MnFeAs (P-62m) by PBE+rVV10L (remark: doubtful: it includes the strain energy of another functional's geometry) => formation enthalpy -0.2 eV per atom
GeHfO4 (P63mc) by SCAN (remark: doubtful: it includes the strain energy of another functional's geometry) => formation enthalpy -2.7 eV per atom
arsenic trioxide (Fdd2) by PBE+D3(BJ) => formation enthalpy -1.2 eV per atom; vs experimental value: As2O3 (monoclinic, P21/c): formation enthalpy -653 kJ/mol (298 K)
ReVS4, atomically thin sheet by GGA-PBEsol => formation enthalpy -0.9 eV per atom
LiRbO (P6_3/mmc) by MACE-MPA-0 (machine-learned potential) => formation enthalpy -1.3 eV per atom
ordered W0.5Mo0.5 (Cmmm) by PET-OMat-S (machine-learned potential) => formation enthalpy 0.0 eV per atom
Cu6AsPS8 (Pm) by PET-OMat-S (machine-learned potential) => formation enthalpy -0.2 eV per atom
IrMo2RuSi8 (Cmmm) by PW91 (remark: doubtful: it includes the strain energy of another functional's geometry) => formation enthalpy -0.2 eV per atom
AlAg12SiSb2 (Fmm2) by PET-MAD-S 1.6 (machine-learned potential) => formation enthalpy 0.1 eV per atom
GeBiSbTe4 (R3m), atomically thin sheet, 1 ML by optB88-vdW => formation enthalpy -0.1 eV per atom
Hf3CN2 (Immm) by GGA-PBEsol => formation enthalpy -1.7 eV per atom
beta-gallium oxide (C2/m) by GGA-PBEsol (remark: doubtful: it includes the strain energy of another functional's geometry) => formation enthalpy -1.9 eV per atom; vs experimental value: formation enthalpy -260.3 kcal/mol (β, 298 K)
WAlN2 (Cm) by PET-OMat-S (machine-learned potential) => formation enthalpy -0.6 eV per atom
niobium digermanide (I4/mmm) by r²SCAN (remark: doubtful: it includes the strain energy of another functional's geometry) => formation enthalpy -0.3 eV per atom; vs experimental value: NbGe2 (hexagonal, P6222): formation enthalpy -87.1 kJ/mol (298 K, derived from disproportionation temperature and thermodynamic data)
LiAg3Br4 (C2/m) by GGA-PBE => formation enthalpy -0.7 eV per atom
TaZrLi (P6_3/mmc) by PET-OMat-S (machine-learned potential) => formation enthalpy 0.3 eV per atom
Ti4Ni4Si3Ge (Pm) by RPBE (remark: doubtful: it includes the strain energy of another functional's geometry) => formation enthalpy -0.8 eV per atom
CuSr2O4 (I4/mmm) by PBEsol+D3 (remark: doubtful: it includes the strain energy of another functional's geometry) => formation enthalpy -1.9 eV per atom
Th3YP8 (Pm) by PET-OMat-S (machine-learned potential) => formation enthalpy -1.1 eV per atom
ordered Ga0.2Al0.8As (I-4) by PBE+D3 (remark: doubtful: it includes the strain energy of another functional's geometry) => formation enthalpy -0.5 eV per atom
Ge3Sb2Se3Te3 (Cm) by SCAN (remark: doubtful: it includes the strain energy of another functional's geometry) => formation enthalpy -0.1 eV per atom
SnHfSe4 (Pc) by DFT-LDA (remark: doubtful: it includes the strain energy of another functional's geometry) => formation enthalpy -0.7 eV per atom
Al3Mg5 (Amm2) by SevenNet-l3i5 (machine-learned potential) => formation enthalpy 0.0 eV per atom
FeMnKAs2 (Cmme) by r²SCAN (remark: doubtful: it includes the strain energy of another functional's geometry) => formation enthalpy -0.3 eV per atom